Computed values

Compound	Space group	Case	Functional	Remark	Top optical phonon [cm-1]
Os3As2	P-3m1	[0001], [11-20] shear strain component = +1.5%	DFT (PBEsol)	without LO-TO splitting	277
BaZn4Si3	P4/mmm	-	PET-OMat-S (machine-learned potential)	without LO-TO splitting	334
NaGaAs	C2/m	-	WC	without LO-TO splitting	258
PbAg2S2	P-3m1	-	DFT (PBEsol)	without LO-TO splitting	248
BiSbTe2I2	Pm	-	r²SCAN+D3(BJ)	without LO-TO splitting	169
SrZn3Ga	I4mm	-	MACE-MPA-0 (machine-learned potential)	without LO-TO splitting	147
Nb10SnPb	C2/m	[100] axis strained uniaxially by -0.75%	DFT (PBEsol)	without LO-TO splitting	248
TaCr2	Fd-3m	+2.25% biaxial strain in the (111) plane	r2SCAN meta-GGA	without LO-TO splitting	399